We ran PBEsol on a (100)-oriented surface of tetragonal USbSe (P4/nmm) (t_film = 10.2 Å) and found that its average DOS within approximately ±0.2 eV of the Fermi level is 2.114 states/eV per atom and its spin polarization near the Fermi level is 89.52 %.
When the (110) surface of MoCoGe4 (Pmc21) (9.5 Å film) is calculated with r²SCAN, the mean nearest-neighbour distance is 2.458 Å, the slab thickness between the outermost nuclei is 8.765 Å and the shortest interatomic distance is 2.312 Å.
We ran WC on a (10-11)-oriented surface of Y2C electride (t_film = 15.2 Å) (remark: doubtful: it includes the strain energy of another functional's geometry) and found that its surface energy σ is 1.38 J/m2.
We ran mBEEF on a sheet of CuNb2Se6 and found that its average DOS within approximately ±0.4 eV of the Fermi level is 0.349 states/eV per atom.
We ran r²SCAN on a neutral cobalt-on-lanthanum antisite defect (Co_La) in hexagonal CoLa (P63/mmc) (supercell size: 32 atoms) and found that its average DOS within approximately ±0.4 eV of the Fermi level is 0.719 states/eV per atom, its spin polarization near the Fermi level is -8.06 % and its largest local magnetic moment (spin contribution) is 1.872 μB.
We ran HSE06 on neutral interstitial oxygen (O_i) in tetragonal TiHfGe (P4/nmm) (supercell size: 24 atoms) and found that its average DOS within approximately ±0.4 eV of the Fermi level is 0.495 states/eV per atom.
When a zirconium dopant on a platinum site (Zr_Pt) in pyrite PtN2 (sublattice concentration 1/8) is calculated with SCAN, the calculated largest energy gap near the Fermi level is 0.988 eV and the calculated energy separation between the highest filled and lowest empty states is 0.988 eV.
When a (110)-oriented surface of tetragonal Cu9Ag (P4/m) (t_film = 12.2 Å) is calculated with r²SCAN, the work function φ is 4.30 eV.
We ran LDA on an arsenic dopant on an oxygen site (As_O) in montroydite (HgO) (sublattice concentration 1/16) and found that its total spin moment ms of the cell is 1 μB and its largest local magnetic moment (spin contribution) is 0.194 μB.
When a (010)-oriented surface of monoclinic AlInPSb (Cc) (t_film = 12.7 Å) is calculated with HISS+SOC, the VBM depth below vacuum is 5.55 eV.
When cubic Ir3CoRh4Mn4Si4 (P-43m) is calculated with r²SCAN, the net magnetization is 1.25 Bohr magnetons per atom.
When a neutral Ge interstitial in SnGe13 (Imm2) (28-atom cell) is calculated with HSE06, the average DOS within approximately ±0.4 eV of the Fermi level is 0.237 states/eV per atom.
When monoclinic Ag4SbAs3Se4 (Pm) is calculated with LDA (remark: doubtful: it includes the strain energy of another functional's geometry), the mixing energy relative to AgSbSe and AgAsSe in the Pnma structure is -0.935 meV atom⁻¹.
When RhPt3 (Pm-3m) is calculated with r²SCAN, the unit cell dimension a is 3.906 Å.
When tetragonal CdSe (P42/mnm) is calculated with HSE06, the E_form is -0.73 eV/atom. When CdSe (hexagonal, P63mc) is measured, the formation enthalpy is -136 kJ/mol.
When orthorhombic AgYBaSSe2 (Cmcm) is calculated with rSCAN, the calculated VBM–CBM gap is 1.73 eV.